At the DFT-PBE level, the gallium aluminum nitride GaAl2N3 [Immm, No. 71] (biaxially strained by -2% in the (001) plane) shows a maximum distance from Ga to its first-shell neighbors of 2.100 angstrom and a lattice strain Δd/d0 of the (001) planes of 0.741 %. According to DFT-PBE, As1 Ga3 Sb2 [Imm2, No. 44] (under uniaxial strain of +0.5% in the [010] direction) has a maximum distance from Ga to its first-shell neighbors of 2.696 angstrom and a mean ε_trans of -0.110 %. At the DFT-PBEsol level, the indium gallium aluminum arsenide InGa2Al3As6 [Cm, No. 8] (biaxially strained by -1.5% in the (001) plane) shows a maximum distance from Ga to its first-shell neighbors of 2.486 angstrom and a lattice strain Δd/d0 of the (001) planes of 0.844 %. At the DFT-PBE level, the indium gallium phosphide InGa2P3 [Cmc2_1, No. 36] shows a maximum distance from Ga to its first-shell neighbors of 2.415 angstrom. According to DFT-PBE, the indium gallium nitride InGa2N3 [Cm, No. 8] (biaxially strained by -2% in the (100) plane) has a maximum distance from Ga to its first-shell neighbors of 2.064 angstrom and a lattice strain Δd/d0 of the (100) planes of 1.040 %. According to DFT-PBEsol, the gallium aluminum oxide Ga3AlO6 [Cm, No. 8] (under uniaxial strain of +3.6% in the [100] direction) has a maximum distance from Ga to its first-shell neighbors of 2.063 angstrom and a mean ε_trans of -1.051 %. At the DFT-PBEsol level, Al1 As2 Ga3 N2 [Cmm2, No. 35] shows a maximum distance from Ga to its first-shell neighbors of 2.069 angstrom. According to DFT-PBEsol, CuGaAl intermetallic [Fmmm, No. 69] (biaxially strained by +3% in the (001) plane) (remark: doubtful) has a maximum distance from Ga to its first-shell neighbors of 3.268 angstrom. At the DFT-PBEsol level, the indium gallium aluminum phosphide InGaAl2P4 [Cm, No. 8] (biaxially strained by -1.5% in the (001) plane) shows a maximum distance from Ga to its first-shell neighbors of 2.380 angstrom and a lattice strain Δd/d0 of the (001) planes of 1.289 %. At the DFT-PBE level, the indium gallium aluminum nitride In4GaAl3N8 [Cm, No. 8] (biaxially strained by +0.5% in the (001) plane) shows a maximum distance from Ga to its first-shell neighbors of 2.114 angstrom and a lattice strain Δd/d0 of the (001) planes of -0.384 %. At the DFT-PBEsol level, Ga2AlP2Sb [Imm2] shows a maximum distance from Ga to its first-shell neighbors of 2.579 angstrom. At the DFT-PBEsol level, Al2 As1 Ga2 P3 [Pm, No. 6] (under uniaxial strain of +3.6% in the [100] direction) shows a maximum distance from Ga to its first-shell neighbors of 2.470 angstrom and a mean ε_trans of -0.838 %. At the DFT-PBE level, the indium gallium nitride InGaN2 [Cm, No. 8] (under uniaxial strain of +0.5% in the [010] direction) shows a maximum distance from Ga to its first-shell neighbors of 2.034 angstrom and a mean ε_trans of -0.130 %. At the DFT-PBEsol level, GaVC2 [Cm] (+1.5% biaxial strain in the (001) plane) shows a maximum distance from Ga to its first-shell neighbors of 2.093 angstrom and a lattice strain Δd/d0 of the (001) planes of -1.435 %. At the DFT-PBEsol level, the gallium aluminum phosphide GaAl4P5 [Imm2, No. 44] (at a pressure of 1.5 GPa) shows a maximum distance from Ga to its first-shell neighbors of 2.349 angstrom and a ΔV/V of -1.657 %. At the DFT-PBEsol level, Al1 Ga1 N1 P1 [Cm, No. 8] (biaxially strained by -3% in the (010) plane) shows a maximum distance from Ga to its first-shell neighbors of 2.243 angstrom and a lattice strain Δd/d0 of the (010) planes of 2.198 %.